According to HSE06-D3(BJ)//r2SCAN+rVV10, the etch step (*N)2(*NH)GaF → the surface without it + GaF(g) (GaF leaving; once the site has reacted with 1 HF) on pristine GaN(10-10) (0.99 nm² cell) (remark: not checked against measurements; it's only for a move to another site) has a reaction energy (to the adsorbed products, before desorption) of 3.71 eV.

According to rev-vdW-DF2, SiClI* → SiCl* + I* on Si-terminated HfSi(210) (b < c < a) (remark: not checked against measurements) has a reaction energy (each species adsorbed separately) of -0.13 eV.

At the rev-vdW-DF2//r2SCAN+rVV10 level, the etch step *TaOF + *F → TaOF2(g) (the Ta is an adatom, and takes F from the terrace) on Ta(110) with 3.3 F/nm² on the terrace (1.23 nm² cell) (remark: not checked against measurements; its electronic state is in doubt) shows a reaction energy (to the adsorbed products, before desorption) of 0.83 eV and a reaction energy (to the adsorbed product in its lowest form found) of 0.23 eV.

According to r2SCAN+rVV10//rev-vdW-DF2, the reaction AlH2(N(CH3)2)* → AlH(N(CH3)2)* + H* on Al/Cu-terminated θ-CuAl2(101) (remark: this method puts whole depositions too far uphill) has a reaction energy (each species adsorbed separately) of -0.07 eV.